Computed values

Ga-Zn-O in the amorphous phase (Ga:Zn at. ratio 1:2), Zn atom (bonded to 3 O and 1 H; to 3 O without the defect; 1.79 Å from the defect) at interstitial H (charge -1; as H on metal; nearest metals Zn at 1.7 Å, Zn at 1.8 Å, Zn at 1.9 Å, Zn at 2.6 Å and Zn at 3.3 Å) by r2SCAN meta-GGA (remark: not checked against measurements; a learned potential made the glass; usually not the lowest form at this charge; without the cell's charged background, about 0.2 eV higher per unit of positive charge; with the core hole its sign may differ) → initial-state chemical shift of the Zn 1s binding energy from its mean in the defect-free film 0.28 eV, initial-state ΔBE(Zn 1s) vs. the same atom without the defect -0.14 eV